Calculations on ordered Cd₀.₂₅Hg₀.₂₅Zn₀.₅Te (space group I-4) (+0.75% uniaxial strain along [110]) with Stillinger-Weber (force field) yield an energy relative to the unstrained cell of 0.252 meV/atom and a uniaxial stress, positive in tension of 0.363 GPa.
With Stillinger-Weber (force field), we obtain for Zn₆SeTe₅ (space group P3m1) (-2% uniaxial strain along [1-100]) an energy relative to the unstrained cell of 2.273 meV/atom and a uniaxial stress, positive in tension of -1.367 GPa.
With PET-OMat-S (machine-learned potential), we obtain for Nb₂Zr₂N₃ (space group I4/mmm) (+1.2% uniaxial strain along [110]) an energy relative to the unstrained cell of 1.569 meV/atom and a uniaxial stress, positive in tension of 3.080 GPa.
With MACE-MPA-0 (machine-learned potential), we obtain for wurtzite GaN (space group P63mc) (+3% biaxial strain in the (0001) plane) an energy relative to the unstrained cell of 24.39 meV/atom and a mean in-plane stress, positive in tension of 10.49 GPa.